DFT (PBEsol) run on Pb2CdSeTe2(11-20) surface [P3m1], 10.9 Å thick film finished: conduction band minimum below the vacuum level = 3.95 eV
HSEsol run on AcZnAsO [P4/nmm], (100) surface, 8.3 Å film finished: conduction band minimum below the vacuum level = 2.29 eV
DFT-LDA run on CsYMnBr6 [P312], (11-20) surface, 14.0 Å film finished: conduction band minimum below the vacuum level = 4.07 eV
revTPSS run on Ba2Ta2O7(110) surface [C2/m], 18.6 Å thick film finished: conduction band minimum below the vacuum level = 1.76 eV
TM run on InAlNSb(11-20) surface [P3m1], 3.9 Å thick film finished: conduction band minimum below the vacuum level = 3.54 eV
r2SCAN meta-GGA run on BeCN2(100) surface [I-4m2], 14.8 Å thick film finished: conduction band minimum below the vacuum level = 2.06 eV
DFT (PBEsol) run on NaBeP(11-20) surface [P-6m2], 3.7 Å thick film finished: conduction band minimum below the vacuum level = 2.41 eV
HSE06 hybrid DFT run on K2CuCoH6 [P-3m1], (11-20) surface, 11.1 Å film finished: conduction band minimum below the vacuum level = 1.57 eV